{"formula": "Ti2PdSi2", "sg": "Immm", "xc": "DFT-HSE06", "K0 [GPa]": 170}
{"formula": "Ge4Sn2S4TeSe", "sg": "Cm", "xc": "PET-OMAD-S (machine-learned potential)", "volume per atom [Å³ per atom]": 22.5}
{"formula": "Cr4Ru", "sg": "I4/m", "case": "+2% biaxial strain in the (001) plane", "xc": "MS-PBEl", "calculated Eg [eV]": 0.00}
{"formula": "Sc2Zr2Si3GeAs4", "sg": "Fmm2", "xc": "PET-MAD-S 1.6 (machine-learned potential)", "Debye temperature (elastic) [K]": 310.1}
{"formula": "LuCoC2", "sg": "Amm2", "case": "[001], [010] shear strain component = +2.25%", "xc": "DFT-r2SCAN", "density of states within about 0.2 eV of the Fermi energy [states/eV per atom]": 0.364, "strain energy per atom [meV/atom]": 2.686, "tangential stress [GPa]": 3.400}
{"formula": "VZrCN", "sg": "R3m", "xc": "DFT-HSE06", "elastic tensor component C13 [GPa]": 169.5, "elastic tensor component C33 [GPa]": 535.4, "elastic tensor component C44 [GPa]": 198.0, "Poisson's ratio (Voigt–Reuss–Hill average)": 0.233, "polycrystalline longitudinal elastic wave velocity vl [km/s]": 8.924, "polycrystalline transverse sound velocity [km/s]": 5.268}
{"formula": "RbClF", "sg": "I4/mmm", "xc": "EV93", "average ε∞": 2.544, "directionally averaged long-wavelength refractive index": 1.595, "signed birefringence (nε − nω)": 0.451}
{"formula": "Sc6Ir3Cu2Ag", "sg": "Immm", "xc": "DFT (LDA)", "remark": "doubtful: it includes the strain energy of another functional's geometry", "E_mix (ref. Sc2IrCu and Sc2IrAg, both Fm-3m) [meV/atom]": 1.113}
{"formula": "Pb2CdS2Se", "sg": "Cm", "case": "+1% equibiaxial strain in (001)", "xc": "SevenNet-l3i5 (machine-learned potential)", "volume per atom [Å³ per atom]": 27.6}
{"formula": "NbInPb", "sg": "Cmcm", "case": "at the lattice parameters of NbInSn", "xc": "DFT-PBEsol", "density of states within about 0.2 eV of the Fermi energy [states/eV per atom]": 0.408}
{"formula": "FePd5", "sg": "P-62m", "xc": "N12", "total magnetic moment per atom [μB per atom]": 0.78}
{"formula": "Pd5In", "sg": "P-6m2", "xc": "DFT-r2SCAN", "resistivity ρ at 300 K [μΩ·cm]": 34.9}
{"formula": "B2NP", "sg": "P-4m2", "xc": "AM05", "remark": "without LO-TO splitting", "top zone-centre optical mode [cm-1]": 924}
{"formula": "B1 scandium(III) nitride", "case": "under uniaxial strain of +4.5% in the [111] direction", "xc": "DFT-HSE06", "softest optical mode frequency at q = 0 (negative if unstable) [cm-1]": 274.1}
{"formula": "Sn7Se2Te5", "sg": "C2/m", "case": "[100], [010] shear strain component = +3%", "xc": "DFT-PBEsol", "softest optical mode frequency at q = 0 (negative if unstable) [cm-1]": -26.67}
{"formula": "CaCd2Zn2Te5", "sg": "R3m", "case": "under uniaxial strain of -0.75% in the [0001] direction", "xc": "DFT-r2SCAN", "volume per atom [Å³ per atom]": 33.9}